trigonal HfSnS₂Se₂ (P3m1), F_S defect (next to 3 Hf), 1 in every 8 substituted | SevenNet-0+D3(BJ) (machine-learned potential) | ΔE_sub: -1.71 eV